DFT results

When hexagonal SiC (4H, P6₃mc) containing 7.6×10²⁰ P atoms/cm³ in place of 1.56% of the C atoms (periodic neutral impurity centers of 3m symmetry, hexagonal site with a first shell of 4 Si, pristine r2SCAN lattice vectors, non-SOC calculation) is calculated with LAK on r2SCAN geometries (remark: not checked against measurements; another form is close in energy, and other methods may prefer it), the εF − εc for the undoped host with a jellium background at matched electron concentration is 0.285 eV.
We ran DFT-r2SCAN on tellurium-doped GaAs (F-43m) with a dopant concentration of 6.9×10²⁰ atoms/cm³ (3.12% of the arsenic replaced) (non-SOC calculation, ordered array of neutral impurities, host at its undoped r2SCAN lattice constants) (remark: not checked against measurements) and found that its height of the Fermi level above the conduction band bottom for rigid-band doping of the pure crystal to the same free-electron density is 0.747 eV and its Fermi-level density of states N(EF) for the same number of electrons in rigid host bands is 3.3e+21 per eV per cm³.
When Ge-doped InGaZnO4 (R3m, 6.25% of In sites, 7.7×10²⁰ cm⁻³) (crystal with separate Ga and Zn layers, neutral dopants in a periodic supercell, undoped r2SCAN lattice parameters, without SOC) is calculated with LAK on r2SCAN geometries (remark: not checked against measurements), the εF − εc for the undoped host with a jellium background at matched electron concentration is 0.973 eV.
When ZnO (P63mc) with Sb on 6.25% of the Zn sites (2.6×10²¹ cm⁻³) (periodic array of neutral dopants, at the undoped r2SCAN lattice, site symmetry 1, no spin-orbit coupling) is calculated with LAK on r2SCAN geometries (remark: not checked against measurements; another form is close in energy, and other methods may prefer it), the height of the Fermi level above the conduction band bottom for rigid-band doping of the pure crystal to the same free-electron density is 1.737 eV and the Fermi-level density of states N(EF) for the same number of electrons in rigid host bands is 3.3e+21 per eV per cm³.